{"compound": "Sr3MnSi2O8", "space_group": "P-3m1, No. 164", "method": "r2SCAN+U", "average QTAIM charge of Sr [e]": 1.64, "average QTAIM charge of Mn [e]": 1.57, "average QTAIM charge of Si [e]": 3.30, "average QTAIM charge of O [e]": -1.64}
{"compound": "Mn2FeAuN", "space_group": "P4/mmm, No. 123", "method": "r2SCAN", "average QTAIM charge of Mn [e]": 1.05, "average QTAIM charge of Fe [e]": 0.75, "average QTAIM charge of Au [e]": -1.23, "average QTAIM charge of N [e]": -1.61}
{"compound": "La3PI3", "space_group": "I4132, No. 214", "method": "r2SCAN+rVV10", "average QTAIM charge of La [e]": 1.46, "average QTAIM charge of P [e]": -2.07, "average QTAIM charge of I [e]": -0.77}
{"compound": "LaHgO2Br", "space_group": "P21/m, No. 11", "method": "r2SCAN", "average QTAIM charge of La [e]": 2.17, "average QTAIM charge of Hg [e]": 0.89, "average QTAIM charge of O [e]": -1.18, "average QTAIM charge of Br [e]": -0.70}
{"compound": "Sr2PtGa", "space_group": "P21/m", "method": "r2SCAN", "average QTAIM charge of Sr [e]": 1.31, "average QTAIM charge of Pt [e]": -1.87, "average QTAIM charge of Ga [e]": -0.74}
{"compound": "Cs3Tl3SrI8", "space_group": "R-3m, No. 166", "method": "r2SCAN+rVV10", "average QTAIM charge of Cs [e]": 0.81, "average QTAIM charge of Tl [e]": 0.61, "average QTAIM charge of Sr [e]": 1.55, "average QTAIM charge of I [e]": -0.73}
{"compound": "cubic Laves phase LaMg2", "method": "r2SCAN", "average QTAIM charge of La [e]": 0.79, "average QTAIM charge of Mg [e]": -0.39}
{"compound": "Mg2Rh5GaB2", "space_group": "P4/mbm, No. 127", "method": "r2SCAN", "average QTAIM charge of Mg [e]": 1.63, "average QTAIM charge of Rh [e]": -0.74, "average QTAIM charge of Ga [e]": 0.46, "average QTAIM charge of B [e]": -0.02}
{"compound": "RbTlSe2", "space_group": "I4/mcm, No. 140", "method": "r2SCAN+rVV10", "average QTAIM charge of Rb [e]": 0.80, "average QTAIM charge of Tl [e]": 0.73, "average QTAIM charge of Se [e]": -0.76}
{"compound": "Sr3In2As4", "space_group": "C2/c, No. 15", "method": "r2SCAN+rVV10", "average QTAIM charge of Sr [e]": 1.45, "average QTAIM charge of In [e]": 0.70, "average QTAIM charge of As [e]": -1.43}
{"compound": "LiZnIn2Br5", "space_group": "Cmc21, No. 36", "method": "r2SCAN+rVV10", "average QTAIM charge of Li [e]": 0.91, "average QTAIM charge of Zn [e]": 1.02, "average QTAIM charge of In [e]": 0.73, "average QTAIM charge of Br [e]": -0.68}
{"compound": "Ba6Pt2NBr3", "space_group": "C2/m, No. 12", "method": "r2SCAN+rVV10", "average QTAIM charge of Ba [e]": 1.28, "average QTAIM charge of Pt [e]": -1.62, "average QTAIM charge of N [e]": -1.85, "average QTAIM charge of Br [e]": -0.86}
{"compound": "Ba2ZnSn2", "space_group": "C2/m", "method": "r2SCAN", "average QTAIM charge of Ba [e]": 1.22, "average QTAIM charge of Zn [e]": -0.27, "average QTAIM charge of Sn [e]": -1.08}
{"compound": "CaPtBi", "space_group": "P63mc, No. 186", "method": "r2SCAN", "average QTAIM charge of Ca [e]": 1.39, "average QTAIM charge of Pt [e]": -1.27, "average QTAIM charge of Bi [e]": -0.13}
{"compound": "Sb2Te3", "space_group": "C2/m, No. 12", "method": "r2SCAN+rVV10", "average QTAIM charge of Sb [e]": 0.57, "average QTAIM charge of Te [e]": -0.38}
{"compound": "ScCuBi2", "space_group": "P4/nmm, No. 129", "method": "r2SCAN", "average QTAIM charge of Sc [e]": 1.50, "average QTAIM charge of Cu [e]": -0.26, "average QTAIM charge of Bi [e]": -0.62}